First-principles data

Crystal	System	Functional	Remark	Result
amorphous SiO$_{2}$ with 4.1 F atoms/nm²	Cl atom (in BCl2; bonded to B; one of 2 alike) of reacted BCl3 (split into BCl2 (on O) and Cl (on Si)), coverage 0.69 per nm²	HSE06 ΔSCF on r2SCAN+rVV10 geometries	its lab check passed, but had no case like this; one small patch, and a learned potential made the glass; the surface is metastable, as it has a lower form; other products may be lower	Cl 2p3/2 BE (vs. E$_{vac}$ of the adsorbate-free surface, one-point calibration to experiment) 206.33 eV
Mo(110), with half a layer of O in threefold hollows (2×1)	Cl atom (in BCl2; bonded to B, and to Mo of the surface) of reacted BCl3 (split into BCl2 (on Mo and O) and Cl (on Mo)), coverage 0.89 per nm²	PBEsol ΔSCF on r2SCAN+rVV10 geometries	its lab check passed, but had no case like this; other products may be lower	binding energy of the Cl 2p3/2 photoemission line (zero at the Fermi level, calibrated using one measured line) 200.17 eV
uncovered (0001) face of ruthenium	Cl atom (in Cl4Mo; bonded to Mo, and to 2 Ru of the surface; one of 2 alike) of the adsorbed product of the step MoCl5 → MoCl4* + Cl*, coverage 0.99 per nm²	r2SCAN ΔSCF on r2SCAN+rVV10 geometries	its lab check passed, but had no case like this; the product may have lower forms	binding energy of the Cl 2p3/2 photoemission line (zero at the Fermi level, calibrated using one measured line) 199.01 eV
bare RuAl(110)	Cl atom (bonded to Si, and to Ru of the surface) of intact adsorbed SiMe3Cl, coverage 1.00 per nm²	r2SCAN ΔSCF on r2SCAN+rVV10 geometries	its lab check passed, but had no case like this; at best metastable, as a reacted form is lower	binding energy of the Cl 2p3/2 photoemission line (zero at the Fermi level, calibrated using one measured line) 199.92 eV
bare anatase-phase TiO$_{2}$ (101) substrate	Cl atom (bonded to Ti of the surface) of the adsorbed product of the step MoO2Cl2 → MoO2Cl* + Cl*, coverage 0.86 per nm²	r2SCAN ΔSCF on r2SCAN+rVV10 geometries	its lab check passed, but had no case like this; the product may have lower forms	Cl 2p3/2 BE (vs. E$_{vac}$ of the adsorbate-free surface, one-point calibration to experiment) 203.15 eV
pristine am-InGaZnO$_{4}$ surface	Cl atom (in Cl3Si; bonded to Si, and to Zn of the surface) of reacted SiCl4 (split into Cl3Si (on O and Zn) and Cl (on Ga)), coverage 0.86 per nm²	r2SCAN ΔSCF on r2SCAN+rVV10 geometries	its lab check passed, but had no case like this; one small patch, and a learned potential made the glass; other products may be lower	Cl 2p3/2 BE (vs. E$_{vac}$ of the adsorbate-free surface, one-point calibration to experiment) 206.35 eV
hydroxylated (001) surface of monoclinic HfO$_{2}$ with 7.6 bridging OH groups per nm²	Cl atom (in Cl4Ta; bonded to Ta; accepting an H bond from O) of the adsorbed product of the step O-H* + TaCl5 → O-TaCl4* + HCl, coverage 0.95 per nm²	r2SCAN ΔSCF on r2SCAN+rVV10 geometries	its lab check passed, but had no case like this; the product may have lower forms	Cl 2p3/2 BE (vs. E$_{vac}$ of the adsorbate-free surface, one-point calibration to experiment) 203.21 eV
clean (010) face of orthorhombic NiSi (Pnma, shortest axis b)	Cl atom (bonded to B, and to Ni of the surface) of intact adsorbed BCl3, coverage 0.89 per nm²	r2SCAN ΔSCF on r2SCAN+rVV10 geometries	its lab check passed, but had no case like this; the thin slab distorts; the surface is metastable, as it has a lower form; at best metastable, as a reacted form is lower	binding energy of the Cl 2p3/2 photoemission line (zero at the Fermi level, calibrated using one measured line) 199.23 eV
bare α-Al2O3(0001)	Cl atom (in CH3Cl2Si; bonded to Si) of reacted SiMeCl3 (split into CH3Cl2Si (on Al and O) and Cl (on Al)), coverage 0.73 per nm²	HSE06 ΔSCF on r2SCAN+rVV10 geometries	its lab check passed, but had no case like this; other products may be lower	Cl 2p3/2 BE (vs. E$_{vac}$ of the adsorbate-free surface, one-point calibration to experiment) 204.89 eV
uncovered (111) face of copper	Cl atom (bonded to Al, and to Cu of the surface; one of 2 alike) of intact adsorbed AlCl3, coverage 1.14 per nm²	PBEsol ΔSCF on r2SCAN+rVV10 geometries	its lab check passed, but had no case like this	binding energy of the Cl 2p3/2 photoemission line (zero at the Fermi level, calibrated using one measured line) 198.54 eV
OH/H-terminated Si(100)-(2×1) (one of each per dimer, all OH on the same side of the dimer row)	Cl atom (bonded to Si of the surface) of reacted SiHCl3 (split into Cl2H2OSi (with OH from the slab, with no bond to the surface) and Cl (on Si)), coverage 0.85 per nm²	HSE06 ΔSCF on r2SCAN+rVV10 geometries	its lab check passed, but had no case like this; other products may be lower	Cl 2p3/2 BE (vs. E$_{vac}$ of the adsorbate-free surface, one-point calibration to experiment) 203.57 eV
bare Ir(111)	Cl atom (in ClP; bonded to P) of reacted PCl3 (split into ClP (on Ir) and 2 × Cl (on Ir)), coverage 0.98 per nm²	RPBE ΔSCF on r2SCAN+rVV10 geometries	its lab check passed, but had no case like this; other products may be lower	binding energy of the Cl 2p3/2 photoemission line (zero at the Fermi level, calibrated using one measured line) 198.87 eV